- Janus monolayer Pb2STe of SnS type with Pb–S in the top sublayer and Pb–Te in the bottom sublayer, in a form with the polar displacement turned along the zigzag axis, on the polar form's lattice: PBEsol (remark: not checked against measurements) total-energy difference E − E(polar) 22.87 meV per 4-atom cell
- otherwise H-covered 4H-SiC(000-1) with bilayer steps, reaction H(g) + F* → HF(g) (abstraction by a radical) at a surface Si atom at a step's edge, a neighbouring Si bears H, 2.62 nm² cell: r²SCAN+rVV10 ΔZPE‡ (transition state minus adsorbed state) 0.01 eV, ZPE(TS) − ZPE(separated reactants) 0.03 eV, ΔE_ZPE of adsorption, prior to reaction 0.02 eV
- amorphous phase of GeSe, reaction Ge-Ge + H2 → Ge-H + H-Ge of one molecule with one Ge-Ge bond, lowest found in a search over such bonds: r²SCAN+rVV10 (remark: barely checked against measurements; a learned potential made the glass; probably about 0.2 eV too low, to judge by coupled cluster on molecules) transition state energy ETS (referenced to the free gas and pristine glass) 0.86 eV
- amorphous oxide with a metal composition of In:Ga:Zn = 3:2:1, Ga atom (neighbours O at 1.84, 1.84 and 1.88 Å; H at 1.65 Å; nearest metal In at 3.18 Å; 1.65 Å from the defect) at an O vacancy holding two H (charge 0; as two H on metals; the missing O was bonded to 2 In, 1 Ga and 1 Zn; nearest metals Zn at 1.7 Å, Ga at 2.0 Å, In at 2.8 Å, In at 2.8 Å and In at 3.2 Å): r2SCAN (remark: such values missed their lab check; a learned potential made the glass; includes a lasting rearrangement of the glass; the sign means little, as η is near 1) nuclear quadrupole coupling constant C_Q of ⁷¹Ga -11.0 MHz, asymmetry parameter η of the electric field gradient tensor 0.87